Formula, Space group, Case, Theory, Result, observed
TaTi₂AlB₈ (tantalum titanium aluminum boride), P6/mmm, -, GGA-PBEsol, lowest zone-centre optic mode frequency (negative when imaginary) 133.2 1/cm; phonon-limited basal-plane resistivity at 300 K 12.56 micro-ohm cm; phonon resistivity ρph parallel to c at T = 300 K 20.27 micro-ohm cm; λe-ph 0.287; conduction-electron mean free path at 300 K 12.69 nm, -
ordered Mg₀.₂₅Cd₀.₂₅Zn₀.₅O, Cmmm, +1.5% shear strain between [010] and [001], N12, lowest zone-centre optic mode frequency (negative when imaginary) -47.80 1/cm, -
AlZnSbTe, R3m, -1% uniaxial strain along [1-100], GGA-PBEsol, lowest zone-centre optic mode frequency (negative when imaginary) 43.29 1/cm, -
CsClF₆, R-3, +1.6% biaxial strain in the (0001) plane, GGA-PBEsol, lowest zone-centre optic mode frequency (negative when imaginary) 31.33 1/cm; direction-averaged optical dielectric constant 2.377; polarization-averaged long-wavelength refractive index 1.542; Δn (ne − no) 0.029, -
scheelite-type SrMoO4, I41/a, +1.5% biaxial strain in the (100) plane, r²SCAN, lowest zone-centre optic mode frequency (negative when imaginary) 94.27 1/cm; direction-averaged optical dielectric constant 3.417; polarization-averaged long-wavelength refractive index 1.849, "unstrained SrMoO4 (scheelite, I41/a): refractive index = 1.94 (single crystal)"
Co₂TaSi₃ (cobalt tantalum silicide), P-4m2, -, GGA-PBEsol, lowest zone-centre optic mode frequency (negative when imaginary) 173.9 1/cm, -
NbW₂Mo intermetallic, Fm-3m, -, GGA-PBEsol, lowest zone-centre optic mode frequency (negative when imaginary) 165.2 1/cm; conduction-electron mean free path at 300 K 17.01 nm, -
Mg₂Y₃Sc intermetallic, P4/mmm, +3% uniaxial strain along [100], r²SCAN, lowest zone-centre optic mode frequency (negative when imaginary) 80.12 1/cm, -